Calculated properties

With DFT-HSE06, we obtain for tetragonal Cs2SrCuCl6 (I4/mmm) a calculated least direct gap of 2.96 eV. Calculations on orthorhombic Pb3O2(CO3) (Pnma) with r2SCAN+rVV10 yield a calculated least direct gap of 2.94 eV and a calculated band gap with spin-orbit coupling of 2.72 eV. With DFT-r2SCAN, we obtain for monoclinic CsAu(NH3) (C2/c) a calculated least direct gap of 1.14 eV and a calculated band gap with spin-orbit coupling of 1.06 eV. With DFT-HSE06, we obtain for triclinic La3CrTi3O12 (P1) a calculated least direct gap of 3.32 eV. Calculations on monoclinic YAc2MoO6 (P21/c) with r2SCAN+U yield a calculated least direct gap of 3.64 eV and a calculated band gap with spin-orbit coupling of 3.41 eV. With DFT-HSE06, we obtain for tetragonal SrNi2S3 (P41212) a calculated least direct gap of 2.38 eV and a calculated band gap with spin-orbit coupling of 2.14 eV. With DFT-HSE06, we obtain for monoclinic CaYb(CN2)I2 (Cm) a calculated least direct gap of 3.07 eV, a calculated band gap with spin-orbit coupling of 2.45 eV and a calculated least direct gap with spin-orbit coupling of 2.47 eV. Calculations on tetragonal Ag2CdSnTe4 (I-42m) with GW (G0W0 from HSE06) yield a calculated least direct gap of 0.79 eV, a quasiparticle weight at valence top of 0.75 and a quasiparticle weight at conduction bottom of 0.77. Calculations on CaMgTe2 (R-3m) with DFT-HSE06 yield a calculated least direct gap of 3.24 eV, a calculated band gap with spin-orbit coupling of 2.10 eV and a calculated least direct gap with spin-orbit coupling of 2.96 eV. With DFT-HSE06, we obtain for triclinic C17H16BrNO3S (P-1) a calculated least direct gap of 4.13 eV and a calculated band gap with spin-orbit coupling of 4.13 eV. Calculations on rhombohedral Ba2ThP2N6 (R-3m) with DFT-HSE06 yield a calculated least direct gap of 2.77 eV, a calculated band gap with spin-orbit coupling of 2.77 eV and a calculated least direct gap with spin-orbit coupling of 2.77 eV. With DFT-HSE06, we obtain for monoclinic Ag3SbCl2F6 (C2/m) a calculated least direct gap of 2.96 eV, a calculated band gap with spin-orbit coupling of 2.93 eV and a calculated least direct gap with spin-orbit coupling of 2.93 eV. With DFT-HSE06, we obtain for monoclinic Rb3MnSc2S6 (C2/m) a calculated least direct gap of 1.46 eV. Calculations on Cs2Ag2HfS4 (C222) with r2SCAN+rVV10 yield a calculated least direct gap of 2.97 eV and a calculated band gap with spin-orbit coupling of 2.53 eV. Calculations on hexagonal Sr6GaN5 (P63/mcm) with DFT-HSE06 yield a calculated least direct gap of 1.16 eV and a calculated band gap with spin-orbit coupling of 1.16 eV. Calculations on orthorhombic Na4Sr3As4 (Immm) with DFT-HSE06 yield a calculated least direct gap of 0.69 eV, a calculated band gap with spin-orbit coupling of 0.40 eV and a calculated least direct gap with spin-orbit coupling of 0.61 eV.